Ca6Ni2PdIn3 [#65]
functional: DFT (PBEsol)
density of states within about 0.4 eV of the Fermi level: 0.608 states/eV per atom
shear modulus (Hill average): 22.98 GPa
Young's modulus (Hill average): 59.22 GPa
highest zone-centre vibration of the computed cell: 211.8 cm⁻¹
energy of mixing from Ca2PdIn and Ca2NiIn in the P4/mmm structure: 2.231 meV/atom
Poisson's ratio (Hill average): 0.288